Relaxed structures from a DFT study of a recoiling Hf atom in HfO2; monoclinic baddeleyite structure, axes a < b < c, β = 99°, bonded to 7 O, 192-atom cell at 0 K, 57° from pointing at a bonded neighbour, on a line that passes 1.2 Å from the O atom 3.5 Å ahead

They can include metastable forms, forms that only their symmetry keeps from distorting, and reference structures, such as a clean host or a free molecule. Many lattices were held, and may come from another functional. Learned potentials proposed many of the starting structures, and made any amorphous part.

A supercell after a recoil (64 Hf and 128 O atoms), relaxed in r2SCAN:
192
Lattice="8.4685 0 10.3744 6.806 -5.1587 -10.4056 10.183 10.3175 -0.0208" pbc="T T T"
Hf 10.702 -0.261 -9.511
Hf 15.729 4.966 -9.475
Hf 12.874 2.331 -9.072
Hf 7.795 -2.857 -8.946
O 9.574 -1.773 -8.849
O 14.528 3.408 -8.824
O 6.066 -3.793 -8.261
O 11.275 1.226 -8.103
O 11.872 -1.256 -7.907
O 16.723 3.845 -7.92
O 13.558 1.712 -7.153
O 8.468 -3.244 -7.099
Hf 10.18 -2.39 -6.9
Hf 15.275 2.803 -6.847
Hf 12.448 0.166 -6.473
O 9.173 -0.727 -6.267
O 14.175 -0.911 -6.222
O 14.1 4.312 -6.223
O 19.424 4.294 -6.231
O 10.91 -3.853 -5.479
O 15.96 1.207 -5.512
O 10.914 1.329 -5.498
O 6.377 -1.311 -5.371
O 15.804 6.571 -5.434
O 11.397 -1.346 -5.265
O 11.377 3.817 -5.276
O 16.312 3.637 -5.23
O 8.097 0.83 -4.555
O 13.203 0.808 -4.57
O 13.137 6 -4.523
Hf 14.989 4.932 -4.423
Hf 19.898 4.896 -4.407
Hf 14.914 -0.268 -4.32
Hf 9.843 -0.218 -4.32
Hf 9.838 4.909 -4.298
O 18.212 5.814 -4.251
Hf 7.045 -2.893 -4.06
Hf 12.013 -2.827 -3.864
Hf 6.949 2.349 -3.876
Hf 12.067 2.334 -3.89
Hf 17.102 2.315 -3.904
Hf 11.997 7.504 -3.875
O 8.744 -1.807 -3.708
O 18.885 3.262 -3.674
O 13.762 -1.781 -3.609
O 3.577 -1.696 -3.638
O 8.671 3.403 -3.613
O 13.739 3.433 -3.611
O 15.617 6.384 -2.979
O 10.473 -3.923 -2.88
O 5.385 1.241 -2.902
O 10.458 1.238 -2.9
O 15.533 1.202 -2.909
O 10.507 6.368 -2.864
O 6.013 -1.171 -2.826
O 10.973 -1.26 -2.678
O 16.078 -1.301 -2.699
O 10.959 3.875 -2.685
O 16.056 3.892 -2.685
O 21.149 3.864 -2.717
Hf 14.806 7.975 -2.131
O 12.77 -3.473 -1.962
O 7.668 1.742 -1.959
O 12.767 1.694 -1.998
O 17.82 1.714 -1.944
O 17.747 7.024 -1.923
Hf 19.575 2.737 -1.763
Hf 14.493 2.758 -1.766
O 12.804 6.902 -1.826
Hf 9.391 -2.402 -1.742
Hf 14.49 -2.41 -1.711
Hf 9.41 2.76 -1.718
Hf 16.775 5.339 -1.365
Hf 6.568 0.245 -1.279
Hf 11.613 0.184 -1.283
Hf 16.681 0.16 -1.286
Hf 11.532 5.282 -1.285
Hf 21.755 5.341 -1.316
O 18.428 -0.88 -1.054
O 8.259 -0.818 -1.051
O 18.468 4.336 -1.106
O 13.316 -0.888 -1.028
O 13.275 4.235 -0.978
O 8.251 4.281 -1.02
O 23.498 4.284 -1.037
O 3.116 -1.057 -0.921
O 15.065 6.433 -0.468
O 15.147 -3.92 -0.364
O 4.937 1.275 -0.287
O 10.024 1.316 -0.298
O 15.135 1.299 -0.324
O 20.221 1.282 -0.349
O 9.992 6.444 -0.257
O 20.166 6.473 -0.332
O 5.35 -1.448 -0.123
O 15.613 -1.386 -0.102
O 10.515 -1.346 -0.088
O 5.462 3.769 -0.101
O 10.55 3.807 -0.093
O 15.643 3.786 -0.109
O 20.687 3.788 -0.113
O 10.549 8.927 -0.071
Hf 13.419 7.478 0.107
O 2.183 0.824 0.638
O 7.224 0.809 0.625
O 17.429 0.786 0.629
O 12.348 0.861 0.597
O 17.369 5.931 0.59
O 12.281 5.99 0.636
O 22.433 5.955 0.602
O 7.205 5.929 0.655
Hf 14.063 -0.256 0.869
Hf 8.985 -0.226 0.874
Hf 3.927 -0.05 0.945
Hf 14.118 4.731 0.881
Hf 8.935 4.899 0.889
Hf 19.171 4.918 0.857
Hf 11.17 -2.807 1.327
Hf 11.157 2.315 1.323
Hf 16.315 2.3 1.292
Hf 16.358 7.5 1.29
Hf 6.1 2.378 1.365
O 18.002 3.405 1.53
Hf 10.834 7.588 1.54
O 7.814 -1.744 1.573
O 12.831 -1.702 1.558
O 7.835 3.358 1.583
O 12.877 3.4 1.6
O 12.787 8.611 1.587
O 14.529 6.538 1.946
O 9.618 1.21 2.288
O 4.528 1.287 2.341
O 14.706 1.272 2.268
O 19.72 6.387 2.281
O 9.475 6.321 2.356
O 10.068 -1.28 2.522
O 15.2 -1.214 2.454
O 10.114 3.865 2.508
O 20.272 3.904 2.49
O 15.198 3.955 2.504
O 15.158 9.09 2.454
O 6.836 1.677 3.232
O 11.921 1.689 3.202
O 16.984 1.782 3.213
O 11.842 6.863 3.227
O 16.907 6.882 3.183
O 22.034 6.89 3.204
Hf 13.691 -2.474 3.453
Hf 8.544 2.742 3.506
Hf 13.631 2.764 3.476
Hf 18.749 2.763 3.457
Hf 18.716 7.938 3.477
Hf 13.611 7.978 3.529
Hf 10.772 0.168 3.91
Hf 15.868 0.192 3.869
Hf 10.721 5.314 3.943
Hf 20.892 5.382 3.91
Hf 5.635 0.186 3.967
Hf 15.876 5.324 3.973
O 7.387 -0.88 4.186
O 12.485 -0.883 4.151
O 12.465 4.257 4.181
O 17.577 4.302 4.172
O 14.264 6.433 4.828
O 9.195 1.263 4.891
O 14.282 1.326 4.863
O 19.299 6.485 4.897
O 9.694 -1.378 5.12
O 9.678 3.745 5.11
O 14.784 3.797 5.094
O 14.909 8.917 5.09
O 6.415 0.831 5.837
O 11.526 0.849 5.774
O 11.446 5.911 5.838
O 16.567 5.965 5.83
Hf 13.267 -0.179 5.941
Hf 8.105 -0.244 6.088
Hf 13.191 4.911 6.068
Hf 10.322 2.31 6.517
Hf 15.405 7.52 6.516
O 12.046 3.383 6.778
O 17.165 8.532 6.781
O 8.772 1.206 7.484
O 13.852 6.364 7.464
O 14.347 3.883 7.686
O 19.448 9.029 7.708
O 11.097 1.62 8.404
O 16.143 6.858 8.431
Hf 12.77 2.772 8.653
Hf 17.84 7.941 8.701
Hf 9.866 0.18 9.126
Hf 14.978 5.34 9.097

A supercell after a recoil (64 Hf and 128 O atoms), relaxed in r2SCAN:
192
Lattice="8.4685 0 10.3744 6.806 -5.1587 -10.4056 10.183 10.3175 -0.0208" pbc="T T T"
Hf 15.773 4.917 -9.451
Hf 12.88 2.317 -9.056
Hf 7.671 -2.773 -9.044
O 14.492 3.446 -8.802
O 9.379 -1.56 -8.666
O 6.152 -3.819 -8.197
O 11.296 1.172 -8.088
O 16.757 3.795 -7.972
O 11.765 -1.353 -7.857
O 8.985 -3.851 -7.73
O 13.605 1.674 -7.175
Hf 10.162 -2.412 -6.931
Hf 15.336 2.831 -6.89
Hf 12.457 0.19 -6.458
O 14.153 -0.896 -6.205
O 14.09 4.268 -6.211
O 8.972 -1.069 -6.066
O 10.9 -3.825 -5.506
O 15.958 1.223 -5.53
O 10.837 1.271 -5.486
O 6.296 -1.376 -5.428
O 15.73 6.515 -5.422
O 11.378 -1.34 -5.272
O 11.367 3.784 -5.269
O 16.317 3.677 -5.223
O 18.425 6.143 -4.779
O 13.169 0.824 -4.576
O 13.133 5.994 -4.562
O 7.988 0.728 -4.423
Hf 9.857 -0.26 -4.314
Hf 14.91 -0.239 -4.331
Hf 9.843 4.92 -4.276
Hf 14.921 4.903 -4.348
Hf 19.899 5.047 -4.236
Hf 6.842 -2.985 -4.031
Hf 12.041 -2.812 -3.886
Hf 12.026 2.35 -3.853
Hf 17.066 2.329 -3.913
Hf 6.904 2.413 -3.881
Hf 12.065 7.508 -3.821
O 18.78 3.461 -3.673
O 13.741 -1.776 -3.648
O 8.662 3.402 -3.612
O 13.708 3.409 -3.583
O 3.35 -1.505 -3.409
O 8.43 -1.545 -3.416
O 5.713 -1.47 -3.09
O 5.444 1.135 -2.977
O 10.46 -3.925 -2.886
O 10.438 1.202 -2.895
O 15.517 1.201 -2.917
O 15.591 6.283 -2.897
O 10.475 6.396 -2.87
O 10.913 -1.319 -2.728
O 16.052 -1.297 -2.718
O 16.049 3.81 -2.655
O 10.952 3.901 -2.667
O 21.123 3.864 -2.698
Hf 7.175 -0.191 -2.338
O 17.92 6.777 -2.075
O 12.708 -3.435 -1.968
O 17.877 1.622 -2.04
O 7.695 1.729 -1.986
O 12.731 1.7 -1.972
O 12.81 6.902 -1.93
Hf 9.43 -2.471 -1.688
Hf 14.448 -2.387 -1.729
Hf 19.546 2.74 -1.745
Hf 9.388 2.798 -1.707
Hf 14.474 2.752 -1.722
Hf 14.453 8.142 -1.54
Hf 11.581 0.18 -1.292
Hf 16.694 0.153 -1.311
Hf 16.685 5.323 -1.34
Hf 21.8 5.311 -1.273
Hf 11.612 5.416 -1.25
O 13.305 -0.853 -1.067
O 18.371 -1.037 -0.991
O 8.569 -0.753 -1.034
O 18.381 4.192 -1.011
O 8.228 4.292 -1.002
O 13.282 4.272 -1.006
O 23.492 4.257 -1.03
O 6.111 -1.073 -0.904
O 2.917 -0.814 -0.808
O 14.987 -3.883 -0.386
O 10.06 1.347 -0.284
O 15.126 1.274 -0.334
O 20.196 1.284 -0.338
O 15.166 6.382 -0.332
O 20.194 6.425 -0.318
O 10.016 6.511 -0.28
O 10.639 -1.384 -0.057
O 15.572 -1.357 -0.129
O 4.86 1.271 -0.088
O 5.445 3.817 -0.063
O 15.588 3.764 -0.085
O 20.696 3.773 -0.11
O 10.54 3.853 -0.074
O 10.548 9.02 -0.071
O 2.073 1.347 0.17
O 17.455 0.881 0.533
O 12.319 0.836 0.587
O 22.469 5.942 0.605
O 7.247 5.993 0.609
O 17.483 5.964 0.551
O 12.358 6.076 0.647
O 14.7 8.566 0.582
Hf 19.091 -0.25 0.845
O 7.425 1.008 0.761
Hf 14.007 4.881 0.832
Hf 5.972 -0.329 0.875
Hf 9.101 -0.194 0.878
Hf 14.016 -0.241 0.855
Hf 19.158 4.856 0.869
Hf 8.994 4.96 0.886
Hf 3.171 0.12 1.165
Hf 11.183 -2.862 1.328
Hf 16.243 2.317 1.3
Hf 11.176 2.364 1.312
O 7.561 -1.597 1.441
Hf 6.109 2.525 1.378
Hf 16.202 7.22 1.362
Hf 11.088 7.584 1.42
O 12.849 -1.735 1.567
O 12.889 3.407 1.574
O 17.943 3.405 1.609
O 7.81 3.493 1.647
O 12.611 8.866 2.077
O 4.758 0.996 2.261
O 9.643 1.238 2.303
O 14.685 1.22 2.253
O 14.644 6.292 2.347
O 9.621 6.358 2.312
O 19.725 6.374 2.267
O 9.972 -1.307 2.478
O 15.18 -1.248 2.465
O 10.12 3.868 2.514
O 15.207 3.853 2.518
O 20.245 3.858 2.504
O 15.448 8.902 2.737
O 17.013 1.614 3.221
O 11.943 1.651 3.151
O 17.045 6.722 3.173
O 22.03 6.84 3.186
O 6.81 1.717 3.322
O 11.931 6.857 3.281
Hf 13.724 7.79 3.421
Hf 13.643 -2.504 3.458
Hf 18.704 2.736 3.472
Hf 8.541 2.767 3.517
Hf 13.618 2.753 3.459
Hf 18.716 7.87 3.501
Hf 15.782 0.145 3.893
Hf 10.726 0.181 3.887
Hf 10.729 5.338 3.917
Hf 20.893 5.336 3.915
Hf 5.655 0.174 4.05
Hf 15.85 5.26 3.983
O 12.364 -0.989 4.169
O 7.371 -0.932 4.224
O 12.45 4.247 4.187
O 17.537 4.212 4.225
O 14.29 1.313 4.824
O 9.142 1.26 4.873
O 14.308 6.455 4.911
O 19.291 6.451 4.88
O 14.342 9.016 5.01
O 9.674 -1.389 5.103
O 9.667 3.782 5.09
O 14.736 3.818 5.112
O 11.507 0.92 5.649
O 11.474 5.986 5.8
O 16.56 5.963 5.842
O 6.339 0.742 5.914
Hf 13.118 -0.293 5.953
Hf 8.106 -0.287 6.08
Hf 13.138 4.895 6.094
Hf 10.321 2.328 6.474
Hf 15.348 7.48 6.536
O 17.046 8.546 6.742
O 12.032 3.4 6.805
O 8.718 1.249 7.429
O 13.813 6.344 7.481
O 14.321 3.825 7.729
O 19.311 9.033 7.663
O 11.144 1.525 8.183
O 16.102 6.847 8.386
Hf 12.785 2.598 8.694
Hf 17.82 7.922 8.673
Hf 9.763 0.234 8.995
Hf 14.951 5.33 9.114
